G0W0 from r2SCAN predicts that AgNbN2 (space group R-3m) has a hot-electron lifetime 15 eV above the conduction band edge (G0W0) of 0.58 fs. G0W0 from r2SCAN gives Na2HgGeS4 (space group I-42m) a hot-electron lifetime 15 eV above the conduction band edge (G0W0) of 0.78 fs.